Computed values

## Sc6Co5Rh (Cmmm)
r²SCAN results
total magnetic moment per atom: 0.03 μB/atom

## LiSrGaP2 (lithium strontium gallium phosphide) (C2/m)
r²SCAN results
formation enthalpy: -0.91 eV atom⁻¹